ordered ZnSe0.4Te0.6 in R3m was studied in PBEsol (remark: doubtful), where its ε∞ (isotropic average) equals 8.689 and its long-wavelength refractive index n∞ averaged over polarisation directions equals 2.948.